Calculated properties

Pt(CH3)2(CO)2* → Pt(CH2)(CH3)(CO)2* + H* step on PtSi(011) with Si termination, axes b < a < c, and 17.7 Pt per nm² preadsorbed, 1.58 nm² of surface per periodic cell / r²SCAN+rVV10//rev-vdW-DF2 (remark: the same calculation in rev-vdW-DF2 missed its lab check on clean surfaces' barriers; an adsorbed state may be short-lived; it may split as it lands; the surface itself rearranges; only an estimate, as no saddle converged) / E_a from the adsorbed reactant 0.48 eV
Cl loss from Si2Cl6* to give SiCl2SiCl3* and Cl* on the Si-terminated (10-12) facet of TaSi2 already carrying 6.5 Br adatoms per nm², 1.53 nm² of surface per periodic cell / optB88-vdW//rev-vdW-DF2 (remark: the same calculation in rev-vdW-DF2 missed its lab check on clean surfaces' barriers; the barrier may be too high, as the path starts above the reactants' lowest state; the layer rearranges into a higher form than its reference, and a lower one may exist; DFT didn't follow the whole path) / E_a from the adsorbed reactant 2.26 eV / transition-state energy relative to the gas-phase reactant 1.62 eV / change in transition-state energy from the clean surface, with both energies relative to the gas 1.92 eV
reaction Ru(chd)(CO)3* → Ru(chd)(CO)2* + CO* on Ru(10-15), chd: 1,3-cyclohexadiene / r²SCAN+rVV10//rev-vdW-DF2 (remark: the same calculation in rev-vdW-DF2 missed its lab check; the barrier may be far too high, as the path may not begin at the reactant's lowest pose; it probably has a faster way to split) / E_a from the adsorbed reactant 0.39 eV
ring-opening step cyclo[C(O)CCHCHCCCH2CH2]* -> CHCHCC(O)CH2CH2CC* on the Ir(100) surface / r²SCAN+rVV10//rev-vdW-DF2 (remark: the same calculation in rev-vdW-DF2 missed its lab check) / E_a from the adsorbed reactant 0.95 eV
the reaction SiH3Cl* → SiH3* + Cl* on Ni/Si-terminated NiSi(111) precovered with 8.6 CO per nm², 1.16 nm² cell / optB88-vdW//rev-vdW-DF2 (remark: the same calculation in rev-vdW-DF2 missed its lab check on clean surfaces' barriers; the surface itself rearranges; the barrier may be too high, as the path starts above the reactants' lowest state; the layer rearranges into a higher form than its reference, and a lower one may exist) / E_a from the adsorbed reactant 2.08 eV
SiH3N(CH3)2(a) → SiH2N(CH3)2(a) + H(a) on Si-terminated t-WSi2(112) predosed to a coverage of 8.0 Cl atoms/nm², 1.24 nm² of surface per periodic cell / r²SCAN+rVV10//rev-vdW-DF2 (remark: the same calculation in rev-vdW-DF2 missed its lab check on clean surfaces' barriers; the surface itself rearranges; the layer has a lower arrangement that the search missed; may include a further rebuilding of the surface) / E_a from the adsorbed reactant 1.58 eV
reaction Al(CH3CH(CH2)CH3)(iPr-amd)* → Al(iPr-amd)* + CH3CH(CH2)CH3* on Al-terminated NiAl(100), iPr-amd: N,N'-diisopropylacetamidinate / optB88-vdW//rev-vdW-DF2 (remark: the same calculation in rev-vdW-DF2 missed its lab check) / E_a from the adsorbed reactant 1.51 eV
reaction Si(CH3)2(N(C(CH3)(NCH(CH3)2))(CH(CH3)2))* → Si(CH3)(N(C(CH3)(NCH(CH3)2))(CH(CH3)2))* + CH3* on Co(0001) / rev-vdW-DF2 (remark: this method missed its lab check) / E_a from the adsorbed reactant 0.76 eV
CH3CHCH2(a) → CH3CHCH(a) + H(a) on RuAl(110)-Al/Ru / rev-vdW-DF2 (remark: this method missed its lab check) / E_a from the adsorbed reactant 0.24 eV / transition-state energy relative to the gas-phase reactant -1.12 eV
Ta(HF)(NH)* dissociation into Ta(NH)* + HF* on the nitrogen-terminated (10-11) surface of ε-TaN / RPBE//rev-vdW-DF2 (remark: freeing the products takes more than this barrier; a reactant or product has no intact minimum; further bonds break past the saddle; the top lies below the separated reactants or products) / E_a from the adsorbed reactant -0.03 eV
Al(CH3)2Cl(a) → Al(CH3)2(a) + Cl(a) on the Al-terminated (10-11) face of Ni2Al3 / r²SCAN+rVV10//rev-vdW-DF2 (remark: the same calculation in rev-vdW-DF2 missed its lab check) / E_a from the adsorbed reactant 0.26 eV / transition-state energy relative to the gas-phase reactant -1.58 eV
RhO(hfac)(a) → RhO(a) + hfac(a) on the rhodium (100) surface, hfac: hexafluoroacetylacetonate / rev-vdW-DF2 (remark: this method missed its lab check; an earlier saddle may be higher) / E_a from the adsorbed reactant 0.54 eV
reaction Ti(C6H6)* → Ti* + C6H6* on Si/Ti-terminated C54-TiSi2(131) (axes a < b < c) / rev-vdW-DF2 (remark: this method missed its lab check; a much lower path may exist; only an estimate, as no saddle converged) / E_a from the adsorbed reactant 1.67 eV
Si3H8* → SiH3SiH2* + SiH3* on the (100) face of CoSi, Co/Si-terminated, with 1.3 iPr-amd nm⁻² preadsorbed, 1.56 nm² cell, iPr-amd: N,N'-diisopropylacetamidinate / r²SCAN+rVV10//rev-vdW-DF2 (remark: the same calculation in rev-vdW-DF2 missed its lab check on clean surfaces' barriers; an adsorbate has partly split; an adsorbed state may be short-lived; it may split as it lands; the slab's lower magnetic state isn't used) / E_a from the adsorbed reactant 0.47 eV
reaction Co(acac)* → Co(CH3C(O)CC(CH3)O)* + H* on Co/Si-terminated CoSi2(110), acac: acetylacetonate / optB88-vdW//rev-vdW-DF2 (remark: the same calculation in rev-vdW-DF2 missed its lab check; the surface itself rearranges; DFT didn't follow the whole path) / E_a from the adsorbed reactant 0.70 eV
dissociation of adsorbed SiCl4 into adsorbed SiCl3 and adsorbed Cl on the Si-terminated (111) surface of NiSi2 precovered with 8.7 Cl per nm², 1.15 nm² of surface per periodic cell / RPBE//rev-vdW-DF2 (remark: the surface itself rearranges; the barrier may be too high, as the path starts above the reactants' lowest state; the layer rearranges into a higher form than its reference, and a lower one may exist; the barrier may be too low, as DFT didn't follow the whole path; the reactant is unbound in this method, so this means little) / E_a from the adsorbed reactant 3.87 eV
the reaction H2O2* → OOH* + H* on Mo(110) precovered with 10.7 O per nm², 1.12 nm² cell / optB88-vdW//rev-vdW-DF2 (remark: the same calculation in rev-vdW-DF2 missed its lab check on clean surfaces' barriers; an adsorbed state may be short-lived; the layer has a lower arrangement that the search missed; only an estimate, as no saddle converged) / E_a from the adsorbed reactant 0.98 eV
reaction HfCpNCl* → HfCpN* + Cl* on Hf/N-terminated HfN(100) / optB88-vdW//rev-vdW-DF2 (remark: the same calculation in rev-vdW-DF2 missed its lab check) / E_a from the adsorbed reactant 0.77 eV
bond scission of adsorbed SiHF3 that gives SiHF2* and F* on platinum (111) / rev-vdW-DF2 (remark: this method missed its lab check; it probably has a faster way to split; DFT didn't follow the whole path; the top lies below the separated reactants or products) / E_a from the adsorbed reactant 1.08 eV / transition-state energy relative to the gas-phase reactant 0.87 eV
surface reaction cyclo[CH(SiCl)CHCHCHCH]* → (Cp)* + SiCl* over Sc/Si-terminated ScSi(010), axis setting c < a < b / rev-vdW-DF2 (remark: this method missed its lab check; the path may rise further; only an estimate, as no saddle converged) / E_a from the adsorbed reactant 0.21 eV
reaction Ni(CH2CHCH2)(Cp)* → Ni(CH2CCH2)(Cp)* + H* on Ni-terminated δ-Ni2Si(100) (axes b < a < c) precovered with 2.9 N(CH3)2 per nm², 1.05 nm² of surface per periodic cell / optB88-vdW//rev-vdW-DF2 (remark: the same calculation in rev-vdW-DF2 missed its lab check on clean surfaces' barriers; the layer rearranges into a higher form than its reference, and a lower one may exist; an adsorbate's ring lies on the surface, and has nearly left its metal) / E_a from the adsorbed reactant 1.20 eV
reaction Cu(P(CH3)3)(Cp)* → Cu(cyclo[CCHCHCHCH])(P(CH3)3)* + H* on Al-terminated θ-CuAl2(001) precovered with 2.7 CH3CH(CH2)CH3 per nm², 1.83 nm² of surface per periodic cell / optB88-vdW//rev-vdW-DF2 (remark: the same calculation in rev-vdW-DF2 missed its lab check on clean surfaces' barriers; the surface itself rearranges; a bond is so stretched that an adsorbate may be little more than its pieces; the layer rearranges into a higher form than its reference, and a lower one may exist; the barrier may be far too high, as the path may not begin at the reactant's lowest pose; the search may have missed a lower arrangement of the layer) / E_a from the adsorbed reactant 0.91 eV
the reaction ZrCpCl3* → ZrCl3* + (Cp)* on Si-terminated ZrSi2(021) (axes c < a < b) / optB88-vdW//rev-vdW-DF2 (remark: the same calculation in rev-vdW-DF2 missed its lab check) / E_a from the adsorbed reactant 1.51 eV / transition-state energy relative to the gas-phase reactant -0.09 eV
reaction Sc(MeCp)3* → Sc(cyclo[C(CH2)CHCHCHCH])(MeCp)2* + H* on Al/Sc-terminated Al3Sc(111) precovered with 2.5 CH3CH(CH2)CH3 per nm², 2.03 nm² of surface per periodic cell / optB88-vdW//rev-vdW-DF2 (remark: the same calculation in rev-vdW-DF2 missed its lab check on clean surfaces' barriers; the surface itself rearranges; the layer rearranges into a higher form than its reference, and a lower one may exist) / E_a from the adsorbed reactant 1.32 eV / change in transition-state energy from the clean surface, with both energies relative to the gas -0.11 eV